Simulation summary

With GGA-PBE, we obtain for AuLiI4 (space group P2_1/c) a magnetization M of 0.00 μ_B/atom.

Calculations on Bi2O2S (space group P-3m1) with HSE yield a calculated lowest direct bandgap of 2.83 eV.

Calculations on spinel Cr2CoO4 (space group Fd-3m) (double counting: following, kelvin: 600) with PBEsol+DMFT at 600 K yield a proportion of states on the magnetic ions at the poorer edge of the DMFT band gap, defined as 0 if the gap is absent or set by a broad band of 38 % and a mean persistent Co moment (DMFT) of 2.9 μB.

With G0W0 with the Bethe-Salpeter equation (from r2SCAN), we obtain for ScHBr2 (space group P6_3/mmc) a lowest direct excitonic transition energy from G₀W₀ and the Bethe–Salpeter equation of 4.03 eV and a calculated Eb of the optical-gap exciton of 0.49 eV.

With PBEsol+DMFT at 600 K, paramagnetic, we obtain for Sr2MnSbO6 (space group I4/m) (double counting: following, kelvin: 600) a PM-phase electronic gap within DMFT of 1.5 eV, a largest long-lived local moment along one axis in paramagnetic DMFT of 3.9 μB and a highest DMFT-calculated instantaneous local moment along the quantization axis of 3.97 μB.

Calculations on TaAlEu2O6 (space group Fm-3m) with r²SCAN yield a volumetric mass density of 8.59 g/cm^3, a formation energy with respect to competing phases of -31 meV per atom and an E_coh of 6.63 eV atom⁻¹.

Calculations on HfBaN2 (space group P4/nmm) with GGA-PBE yield an average volume per atom of 18.2 Å³ per atom.

With r2SCAN+rVV10, we obtain for CoK5O2Te (space group P4/mmm) a current spin polarization along the optimal direction of 0.0 %, a maximum altermagnetic spin splitting of 0.00 eV and a mean altermagnetic spin-splitting energy ⟨ΔE⟩ of 0.000 eV.

Calculations on Fe3Zn (space group Fm-3m) with r²SCAN yield an average volume per atom of 12.2 Å³ per atom.

Calculations on CoAgLiF6 (space group P4_2nm) with r²SCAN yield a volumetric mass density of 4.47 g/cm^3, a formation energy with respect to competing phases of 29 meV per atom and an E_coh of 3.71 eV atom⁻¹.

With r2SCAN+rVV10, we obtain for K2CuAs (space group Cmcm) a calculated lowest direct bandgap of 1.42 eV.

Calculations on NiScAs (space group P-62m) with GGA-PBE yield a ΔHf of -0.99 eV atom⁻¹.

With HSE, we obtain for LaTlTe4 (space group P4/nbm) a calculated band-gap energy of 0.81 eV.

With evGW0, we obtain for TlIO3 (space group R3m) a calculated band-gap energy of 4.29 eV.

With r²SCAN, we obtain for NaCaScF6 (space group C2/c) an average volume per atom of 12.3 Å³ per atom.

Calculations on FeScSi (space group Pnma) (no spin) with r²SCAN yield a volumetric mass density of 4.93 g/cm^3, an E_coh of 4.97 eV atom⁻¹ and a density of states at the Fermi level of 1.124 per eV per atom.